gaseous SnMe(OMe)2 (name: dimethoxo(methyl)tin) was studied in binary-encounter-Bethe (BEB) theory on G0W0 levels//ωB97X-D3(BJ) (remark: this method missed its lab check), where its peak electron-impact TICS equals 17.2 Å².

Within binary-encounter-Bethe (BEB) theory on Hartree-Fock orbitals with an ωB97M-V threshold, gaseous SbO2Br (name: bromodioxoantimony) (remark: this method missed its lab check) is found to have a peak electron-impact TICS of 9.54 Å².

gaseous SiOI2 (name: diiodooxosilicon) was studied in binary-encounter-Bethe (BEB) theory on G0W0 levels//ωB97X-D3(BJ) (remark: this method missed its lab check), where its peak electron-impact TICS equals 14.4 Å².

Within binary-encounter-Bethe (BEB) theory on Hartree-Fock orbitals with an ωB97M-V threshold, gaseous SiH3(OSiMe3) (name: (trimethylsiloxy)silane) (remark: this method missed its lab check) is found to have a peak electron-impact TICS of 17.0 Å².

gaseous TiCp2Me2 (name: bis(cyclopentadienyl)dimethyltitanium) was studied in binary-encounter-Bethe (BEB) theory on G0W0 levels//ωB97X-D3(BJ) (remark: not checked against measurements), where its peak electron-impact TICS equals 35.9 Å² and its incident electron energy at maximum ionization cross section equals 70 eV.

Within binary-encounter-Bethe (BEB) theory on G0W0 levels//ωB97X-D3(BJ), gaseous ZnCl2(C2H4) (name: dichloro(ethylene)zinc) (remark: this method missed its lab check) is found to have a peak electron-impact TICS of 14.7 Å².

Within binary-encounter-Bethe (BEB) theory on G0W0 levels//ωB97X-D3(BJ), gaseous RhCl(OH) (name: chloro(hydroxo)rhodium) (remark: not checked against measurements) is found to have a peak electron-impact TICS of 11.4 Å² and an incident electron energy at maximum ionization cross section of 78 eV.

Within binary-encounter-Bethe (BEB) theory on G0W0 levels//ωB97X-D3(BJ), gaseous LaBr2(NH2) (name: amidodibromolanthanum) (remark: not checked against measurements) is found to have a peak electron-impact TICS of 17.7 Å² and an incident electron energy at maximum ionization cross section of 62 eV.

Within binary-encounter-Bethe (BEB) theory on G0W0 levels//ωB97X-D3(BJ), gaseous MoCp(CO)(NO) (name: carbonyl(cyclopentadienyl)(nitrosyl)molybdenum) (remark: not checked against measurements) is found to have a peak electron-impact TICS of 24.5 Å² and an incident electron energy at maximum ionization cross section of 76 eV.

gaseous ZnHPh (name: hydrido(phenyl)zinc) was studied in binary-encounter-Bethe (BEB) theory on Hartree-Fock orbitals with an ωB97M-V threshold (remark: this method missed its lab check), where its peak electron-impact TICS equals 15.7 Å².

gaseous ZnH(NEtMe) (name: (ethylmethylamido)hydridozinc) was studied in binary-encounter-Bethe (BEB) theory on G0W0 levels//ωB97X-D3(BJ) (remark: this method missed its lab check), where its peak electron-impact TICS equals 14.7 Å².

gaseous RhHCl2 (name: dichlorohydridorhodium) was studied in binary-encounter-Bethe (BEB) theory on G0W0 levels//ωB97X-D3(BJ) (remark: not checked against measurements; a ground state's spin is unsure), where its peak electron-impact TICS equals 12.8 Å² and its incident electron energy at maximum ionization cross section equals 73 eV.

Within binary-encounter-Bethe (BEB) theory on G0W0 levels//ωB97X-D3(BJ), gaseous ClF2 (name: chlorine difluoride) (remark: this method missed its lab check) is found to have a peak electron-impact TICS of 5.58 Å².

Within binary-encounter-Bethe (BEB) theory on G0W0 levels//ωB97X-D3(BJ), gaseous OSiMe3 (name: trimethylsiloxyl radical) (remark: this method missed its lab check) is found to have a peak electron-impact TICS of 14.0 Å².

Within binary-encounter-Bethe (BEB) theory on G0W0 levels//ωB97X-D3(BJ), gaseous GaMe2(iBu) (name: isobutyldimethylgallium) (remark: this method missed its lab check) is found to have a peak electron-impact TICS of 21.9 Å².

gaseous TeF6 (name: tellurium hexafluoride) was studied in binary-encounter-Bethe (BEB) theory on Hartree-Fock orbitals with an ωB97M-V threshold (remark: this method missed its lab check; its ionization threshold is unsure), where its peak electron-impact TICS equals 8.42 Å².

Within binary-encounter-Bethe (BEB) theory on G0W0 levels//ωB97X-D3(BJ), gaseous Cu(nacnac)(PF3) (name: (N,N'-dimethyl-2,4-pentanediiminato)(trifluorophosphine)copper) (remark: not checked against measurements) is found to have a peak electron-impact TICS of 32.7 Å² and an incident electron energy at maximum ionization cross section of 87 eV.

Within binary-encounter-Bethe (BEB) theory on G0W0 levels//ωB97X-D3(BJ), gaseous MoCl5(NHtBu) (name: (tert-butylamido)pentachloromolybdenum) (remark: not checked against measurements) is found to have a peak electron-impact TICS of 36.6 Å² and an incident electron energy at maximum ionization cross section of 70 eV.

Within binary-encounter-Bethe (BEB) theory on G0W0 levels//ωB97X-D3(BJ), gaseous Ga(OSiH3) (name: (siloxo)gallium) (remark: this method missed its lab check) is found to have a peak electron-impact TICS of 9.19 Å².

gaseous AlH2(NHtBu) (name: (tert-butylamido)dihydridoaluminium) was studied in binary-encounter-Bethe (BEB) theory on Hartree-Fock orbitals with an ωB97M-V threshold (remark: this method missed its lab check), where its peak electron-impact TICS equals 16.5 Å².

Within binary-encounter-Bethe (BEB) theory on G0W0 levels//ωB97X-D3(BJ), gaseous GeF(hmds) (name: (bis(trimethylsilyl)amido)fluorogermanium) (remark: this method missed its lab check) is found to have a peak electron-impact TICS of 32.3 Å².

gaseous TiCl3(NSi2H6) (name: trichloro(disilylamido)titanium) was studied in binary-encounter-Bethe (BEB) theory on G0W0 levels//ωB97X-D3(BJ) (remark: not checked against measurements), where its peak electron-impact TICS equals 23.9 Å² and its incident electron energy at maximum ionization cross section equals 68 eV.

Within binary-encounter-Bethe (BEB) theory on Hartree-Fock orbitals with an ωB97M-V threshold, gaseous GaMe2(CF3) (name: dimethyl(trifluoromethyl)gallium) (remark: this method missed its lab check) is found to have a peak electron-impact TICS of 12.5 Å².

Within binary-encounter-Bethe (BEB) theory on G0W0 levels//ωB97X-D3(BJ), gaseous SnFI (name: fluoroiodotin) (remark: this method missed its lab check) is found to have a peak electron-impact TICS of 10.5 Å².